DFT results

AlMn<sub>4</sub>Ti<sub>5</sub> in P4/m by r²SCAN => net magnetic moment μ 0.3 μB per atom
MgNPS<sub>2</sub> in Pna2<sub>1</sub> by r2SCAN+rVV10 => net magnetic moment μ 0.0 μB per atom
Ca3ZrO5 in P3 by r²SCAN => net magnetic moment μ 0.0 μB per atom
Mn<sub>3</sub>NiTiZr in R3 by r²SCAN => net magnetic moment μ 0.5 μB per atom